r2SCAN on r2SCAN+rVV10 geometries run on glassy Al2SiO5, reaction Al-O + HF → Al-F + H-O of one molecule with one Al-O bond, at one 1.8 Å bond picked as typical, with the attacked Al bonded to 4 O, and the leaving O to 1 Si and 2 Al at angles of 92° and 138° to the bond (remark: the same calculation in r2SCAN+rVV10 missed its lab check on reaction energies; a learned potential made the glass; the search is unsure in glasses with a metal) finished: reaction energy (from the free gas and the empty glass, negative if favourable) = 0.25 eV
r2SCAN+rVV10 run on bare Mo(110) surface, reaction MoO2Cl2 → MoO2Cl* + Cl* at a full inhibitor layer of C6H6 (bound by C6H6 → C6H5* + ½ H2; 2.6 per nm²), 1.54 nm² cell (remark: not checked against measurements; the inhibitors move aside, over an unknown barrier) finished: reaction energy (from the separated reactants to the adsorbed products) = -3.02 eV